First-principles data

interstitial O near the HfO2/Si(001) interface, 0.9 Å into the amorphous HfO2 from interface 2, the lower (001) face of Si against HfO2, bonded to 1 Hf + 1 Si at charge 0, bonded to 1 Hf + 1 Si at charge -2 by HSE06 hybrid DFT (remark: one site in one model; one charge is only metastable; its rebonding leaves an atom further out short of a bond; the defect moves or rebonds away from this site; this method missed its lab check; includes rebonding) -> ε_vert(-1→0) − E_V(Si) 0.10 eV, relaxation energy after the vertical transition from charge -1 to 0 3.19 eV, mass-weighted atomic displacement on charge capture or emission, ΔQ (0/-1) 12.3 amu^½ Å